## ordered Ge0.25Sn0.75O2 (space group Immm), phosphorus dopant on an oxygen site (site 3 of 3), on 1 of 16 sublattice sites
PBE results
net spin magnetic moment per cell: 0.926 μ_B
highest spin magnetic moment among all atomic sites: 0.348 μ_B

## β-Ge3N4 (space group P63/m), neutral N vacancy (site 2 of 2), 28-atom cell
PBEsol results
remark: doubtful
net spin magnetic moment per cell: 0.388 μ_B
highest spin magnetic moment among all atomic sites: 0.042 μ_B

## MgO (magnesium oxide), neutral missing magnesium atom, supercell of 32 atoms
LDA results
net spin magnetic moment per cell: 2 μ_B
highest spin magnetic moment among all atomic sites: 0.216 μ_B

## SnSi9 (space group Cm), neutral Si vacancy (site 6 of 9), 30-atom cell
PBE results
remark: doubtful: the moment doesn't fit the electron count, so bands are partly filled on this k-mesh
net spin magnetic moment per cell: 0.654 μ_B
highest spin magnetic moment among all atomic sites: 0.068 μ_B

## Ba3CdF8 (barium cadmium fluoride) (space group Pm), neutral missing fluorine atom (site 6 of 8), supercell of 24 atoms
PBEsol results
remark: doubtful
net spin magnetic moment per cell: 0.259 μ_B
highest spin magnetic moment among all atomic sites: 0.018 μ_B

## ordered In0.75Ga0.25Se0.75S0.25 (space group P3m1), neutral missing indium atom (site 1 of 3), supercell of 32 atoms
vdW-DF-cx results
remark: doubtful: the moment doesn't fit the electron count, so bands are partly filled on this k-mesh
net spin magnetic moment per cell: 0.554 μ_B
highest spin magnetic moment among all atomic sites: 0.053 μ_B

## BeSO4 (space group I-4), neutral F interstitial, 30-atom cell
PBE results
net spin magnetic moment per cell: 1 μ_B
highest spin magnetic moment among all atomic sites: 0.190 μ_B

## Ta3VO10 (space group Pm), N substituting for O (site 10 of 10), 5% N
r²SCAN results
net spin magnetic moment per cell: 1 μ_B
highest spin magnetic moment among all atomic sites: 0.614 μ_B

## ScInNb2O8 (scandium indium niobium oxide) (space group P2), neutral native indium interstitial, supercell of 24 atoms
PBEsol results
remark: doubtful
net spin magnetic moment per cell: 1 μ_B
highest spin magnetic moment among all atomic sites: 0.308 μ_B

## CsAs4F13 (space group I-4), neutral missing fluorine atom (site 2 of 4), supercell of 36 atoms
PBEsol results
net spin magnetic moment per cell: 1 μ_B

## VNiSi (vanadium nickel silicide) (space group F-43m), titanium dopant on a vanadium site, on 1 of 8 sublattice sites
PBE results
net spin magnetic moment per cell: 6.317 μ_B
highest spin magnetic moment among all atomic sites: 1.171 μ_B

## ordered Hf0.5Zr0.5GeO4 (space group I-4), gallium dopant on a germanium site (site 1 of 2), on 1 of 4 sublattice sites
PBEsol results
net spin magnetic moment per cell: 0.999 μ_B
highest spin magnetic moment among all atomic sites: 0.070 μ_B